At the optB88-vdW//r2SCAN+rVV10 level, the reaction Ru(PhEt)(Et-chd) → Ru(Et-chd)* + PhEt* (Ru(PhEt)(Et-chd) = (1-ethyl-1,4-cyclohexadiene)(ethylbenzene)ruthenium) at a full inhibitor layer of acetylacetone (enol) (bound by Hacac → C5H7O2* + ½ H2; 2.7 per nm²), less one molecule per cell, on clean Cu(111) (1.48 nm² cell) (remark: not checked against measurements; the inhibitors move aside, over an unknown barrier) shows a reaction energy to the adsorbed products, relative to the separated reactants of -1.18 eV.
According to r2SCAN+rVV10, the reaction O-H* + Ru(tmm)(CO)3 → O-Ru(CO)3(tmm·H)* (Ru(tmm)(CO)3 = tricarbonyl(trimethylenemethane)ruthenium) at a full inhibitor layer of bis(dimethylamino)dimethylsilane (bound by SiMe2(NMe2)2 + H* → SiC4H12N* + C2H7N; 2.0 per nm²) on amorphous MoO3 with 4.1 OH per nm² (a model of molybdenum's native oxide) (1.46 nm² cell) (remark: not checked against measurements; a structure isn't fully relaxed; from a constrained structure, not a true saddle; one patch of a glass that a learned potential made) has an apparent barrier (transition state vs. separated reactants) of 1.03 eV, a barrier height measured from the adsorbed state of 1.59 eV and an inhibitor-induced shift in transition-state energy (inhibited minus uninhibited surface, each at its best site) of 0.97 eV.
At the RPBE//r2SCAN+rVV10 level, the reaction C3H8ClSi* + H2O → SiMe3Cl + OH* at a full inhibitor layer of chlorotrimethylsilane (bound by SiMe3Cl → SiC3H8Cl* + ½ H2; 2.5 per nm²) on bare Ru(0001) (1.57 nm² cell) (remark: r2SCAN+rVV10 missed its lab check on layers' densities and losses; other bonds change too; some of the layer's molecules broke further as it was packed) shows a reaction energy to the adsorbed products, relative to the separated reactants of -0.49 eV, a ΔE_rxn (separated reactants → separated products) of -1.15 eV and an energy cost of desorbing the volatile by-product of -0.66 eV.
According to transition-state theory on optB88-vdW//r2SCAN+rVV10, the reaction [C2H3O2]* + MoO2(acac)2 → acac* + [C2H3O2]MoO2(acac)* (MoO2(acac)2 = bis(acetylacetonato)dioxomolybdenum) at a full inhibitor layer of acetic acid (bound by AcOH → C2H3O2* + ½ H2; 7.4 per nm²), less one molecule per cell, on bare W(110) (1.48 nm² cell, gas at 10 Pa) (remark: not checked against measurements; from a constrained structure, not a true saddle; its electronic state is in doubt; with estimated vibrations) has a log10[k(250 °C)/s⁻¹] for the adsorbed precursor state reacting of -51.8.
According to transition-state theory on optB88-vdW//r2SCAN+rVV10, the reaction Ru(tmm)(CO)3 → Ru(tmm)(CO)2* + CO* (Ru(tmm)(CO)3 = tricarbonyl(trimethylenemethane)ruthenium) at a full inhibitor layer of imidazole (bound by imidazole → C3H3N2* + ½ H2; 3.9 per nm²), less one molecule per cell, on bare TiN(100) surface (1.78 nm² cell, gas at 10 Pa) (remark: not checked against measurements; from a constrained structure, not a true saddle; the inhibitors move aside, over an unknown barrier; the top may be a constrained point on the way into the layer; with estimated vibrations) has a log10[k(250 °C)/s⁻¹] for the adsorbed precursor state reacting of 2.5, a log10 kr (reverse reaction, kr in s⁻¹) at 250 °C of 4.2 and a log10 of the site-normalized forward reaction rate in s⁻¹ at 250 °C, treating the reaction as irreversible of 0.9.
According to transition-state theory on HSE06-D3(BJ)//r2SCAN+rVV10, the reaction O-H* + Si(NCO)4 → O-Si(NCO)3* + HNCO at a full inhibitor layer of (dimethylamino)trimethylsilane (bound by SiMe3(NMe2) + H* → SiC3H9* + C2H7N; 2.8 per nm²), less one molecule per cell, on a-SiO2 (4.1 OH/nm²) (1.45 nm² cell, gas at 10 Pa) (remark: not checked against measurements; one patch of a glass that a learned potential made; the slab has a lower form; with estimated vibrations) has an Arrhenius activation energy at 250 °C, relative to the adsorbed state of 1.55 eV, a log10[k(250 °C)/s⁻¹] for the adsorbed precursor state reacting of -3.8, a log10 kr (reverse reaction, kr in s⁻¹) at 250 °C of -1.8 and a lg of the reactive collision probability at the surface at 250 °C of -13.8.
At the ωB97M-V//r2SCAN+rVV10 level, the reaction [C5H7O2]* + HfCpCl3 → Cl* + [C5H7O2]Hf(C5H5)Cl2* (HfCpCl3 = trichloro(cyclopentadienyl)hafnium) at a full inhibitor layer of acetylacetone (enol) (bound by Hacac + OH* → C5H7O2* + H2O; 3.3 per nm²), less one molecule per cell, on amorphous HfO2 with 6.7 OH per nm² (1.19 nm² cell) (remark: not checked against measurements; in the adsorbed product the ligand only bridges to the surface; one patch of a glass that a learned potential made) shows a reaction energy to the adsorbed products, relative to the separated reactants of -0.65 eV.
At the transition-state theory on optB88-vdW//r2SCAN+rVV10 level, MoO2Cl2 adsorbed on a full inhibitor layer of octylphosphonic acid (bound by OctPO3H2 → OctPO3H2*; 4.5 per nm²) on a-Al2O3 (7.2 OH/nm²) (1.11 nm² cell, gas at 10 Pa) (remark: not checked against measurements; one patch of a glass that a learned potential made; the reference layer relaxed to a lower form; the slab has a lower form; with estimated vibrations) shows a log10 of the fractional coverage of physisorbed or chemisorbed intact molecules in equilibrium with the gas at 400 °C, not counting reactions of -9.5.
At the transition-state theory on rev-vdW-DF2//r2SCAN+rVV10 level, the reaction Ru(tmm)(CO)3 → Ru(tmm)(CO)2* + CO* (Ru(tmm)(CO)3 = tricarbonyl(trimethylenemethane)ruthenium) at a full inhibitor layer of trimethoxy(propyl)silane (bound by Si(nPr)(OMe)3 → SiC5H13O2* + CH2O* + ½ H2; 2.0 per nm²) on clean Mo(110) (1.54 nm² cell, gas at 10 Pa) (remark: not checked against measurements; from a constrained structure, not a true saddle; the inhibitors move aside, over an unknown barrier; the top may be a constrained point on the way into the layer; with estimated vibrations) shows a log10[k(250 °C)/s⁻¹] for the adsorbed precursor state reacting of 0.8.
At the HSE06-D3(BJ)//r2SCAN+rVV10 level, the reaction Ru(EtCp)2 → C14H17Ru* + H* (by C-H scission, and then H2O leaves to the gas; Ru(EtCp)2 = bis(ethylcyclopentadienyl)ruthenium) at a full inhibitor layer of 3-hexyne (bound by hexyne + H* → C6H11*; 2.8 per nm²), less one molecule per cell, on wurtzite-type CoO(0001) surface with a bridging OH coverage of 5.7 nm⁻² (model of the native oxide of Co) (1.40 nm² cell) (remark: not checked against measurements) shows an apparent barrier (transition state vs. separated reactants) of 0.56 eV, a barrier height measured from the adsorbed state of 1.48 eV, an inhibitor-induced shift in transition-state energy (inhibited minus uninhibited surface, each at its best site) of 0.41 eV, a reaction energy to the adsorbed products, relative to the separated reactants of 0.32 eV and a ΔE_rxn (separated reactants → separated products) of 1.25 eV.
According to transition-state theory on optB88-vdW//r2SCAN+rVV10, the reaction O-H* + HfCl4 → O-HfCl3* + HCl at a full inhibitor layer of 3-hexyne (bound by hexyne + H* → C6H11*; 2.7 per nm²) on amorphous WO3 with 4.1 OH per nm² (a model of tungsten's native oxide) (1.46 nm² cell, gas at 10 Pa) (remark: not checked against measurements; from a constrained structure, not a true saddle; one patch of a glass that a learned potential made; the products lie above the transition state; the separated products may be too high; with estimated vibrations) has a lg(r_net / s⁻¹) per site, competing pathways excluded, T = 150 °C of -6.4, a lg(r_net / s⁻¹) per site, competing pathways excluded, T = 250 °C of -5.1 and a lg(r_net / s⁻¹) per site, competing pathways excluded, T = 350 °C of -4.3.
At the transition-state theory on optB88-vdW//r2SCAN+rVV10 level, the reaction Hf(NMe2)4 → C8H23HfN4* + H* (by C-H scission; Hf(NMe2)4 = tetrakis(dimethylamido)hafnium) at a full inhibitor layer of acetylacetone (enol) (bound by Hacac → C5H7O2* + H*; 2.6 per nm²) on bare C54 TiSi2(001) surface (1.57 nm² cell, gas at 10 Pa) (remark: not checked against measurements; the slab has a lower form; with estimated vibrations) shows a log10[k(250 °C)/s⁻¹] for the adsorbed precursor state reacting of -7.4 and a lg of the reactive collision probability at the surface at 250 °C of -19.2.
According to optB88-vdW//r2SCAN+rVV10, the reaction MoCl5 → MoCl4* + Cl* at a full inhibitor layer of butanethiol (bound by BuSH + OH* → C4H9S* + H2O; 3.8 per nm²), less one molecule per cell, on disordered RuO2 adlayer on Ru(0001) with surface OH coverage of 3.8 per nm² (model of native RuOx on Ru) (1.57 nm² cell) (remark: not checked against measurements; its electronic state is in doubt; one patch of a glass that a learned potential made; the reference layer relaxed to a lower form) has a reaction energy to the adsorbed products, relative to the separated reactants of -1.28 eV.
At the transition-state theory on r2SCAN+rVV10 level, the reaction MoO2(acac)2 → MoO2(acac)* + acac* (opening one of the surface's Si-Si bonds; MoO2(acac)2 = bis(acetylacetonato)dioxomolybdenum) on H/Si(100)-(2×1) at one H per dimer atom (2.36 nm² cell, gas at 10 Pa) (remark: this method missed its lab check on sticking probabilities; a higher saddle may lie on the way; an unconfirmed saddle; with estimated vibrations) shows a log10(A / s⁻¹) for the reaction from the adsorbed state at 250 °C of 11.5 and a log10[k(250 °C)/s⁻¹] for the adsorbed precursor state reacting of -5.2.